{"compound": "Ca7Sn2GeN2", "space_group": "Cmmm", "method": "r2SCAN", "44 component of the elastic stiffness tensor in Voigt notation [GPa]": 41.3, "55 component of the elastic stiffness tensor in Voigt notation [GPa]": 46.1, "66 component of the elastic stiffness tensor in Voigt notation [GPa]": 47.1}
{"compound": "LaPuN3", "space_group": "P-1, #2", "method": "r2SCAN", "total magnetic moment per atom [μB/atom]": 0.40}
{"compound": "RbIn2NpCl6", "space_group": "R3, #146", "method": "r2SCAN+rVV10 shifted to the HSE06 gap", "E_onset (direct absorption, α = 1/μm) [eV]": 4.32, "calculated optical absorption onset relative to Eg [eV]": 0.77, "E_onset (direct absorption, α = 10/μm) [eV]": 5.02, "coefficient of direct absorption for 589 nm light [per μm]": 0.00, "theoretical maximum power conversion efficiency of a 0.5 μm thick solar cell from direct absorption [%]": 0.2}
{"compound": "CrNiRh2", "space_group": "P4/mmm", "method": "r2SCAN", "11 component of the elastic stiffness tensor in Voigt notation [GPa]": 328, "12 component of the elastic stiffness tensor in Voigt notation [GPa]": 145, "13 component of the elastic stiffness tensor in Voigt notation [GPa]": 147, "33 component of the elastic stiffness tensor in Voigt notation [GPa]": 298, "44 component of the elastic stiffness tensor in Voigt notation [GPa]": 159, "66 component of the elastic stiffness tensor in Voigt notation [GPa]": 161}
{"compound": "TlLaO", "space_group": "P4/nmm, #129", "method": "r2SCAN", "Tl 6s orbital occupancy per atom": 1.5, "EF-referenced center of mass of the occupied Tl 6s partial DOS [eV]": -6.14, "Tl 6p orbital occupancy per atom": 1.8, "EF-referenced center of mass of the occupied Tl 6p partial DOS [eV]": -1.84, "La 5d orbital occupancy per atom": 1.3, "EF-referenced center of mass of the occupied La 5d partial DOS [eV]": -4.40}
{"compound": "BaBi3Fe3TiO12", "space_group": "R3, #146", "method": "r2SCAN+U", "effective mass of electrons in the (001) plane [mₑ]": 9.0}
{"compound": "Sr2YMoO6", "space_group": "C2/m, #12", "method": "r2SCAN+U", "me* [mₑ]": 1.10}
{"compound": "MgRu6Si5", "space_group": "Immm", "method": "r2SCAN", "density of states at the Fermi level [per eV per atom]": 0.21}